Simulation summary

Q: What does HSE06 hybrid DFT give for the (110) Y₄TaN₅ surface (space group No. 79) (15.8 Å thick) (remark: doubtful: it includes the strain energy of another functional's geometry)?
A: The surface energy γ is 1.84 J m⁻².

Q: What does r2SCAN meta-GGA give for the neutral point defect V(La) in cubic Laves phase LaAl₂ (space group No. 227) (24-site supercell)?
A: The average outward displacement of the defect's nearest neighbors is -0.011 Å and the maximum host-atom displacement is 0.226 Å.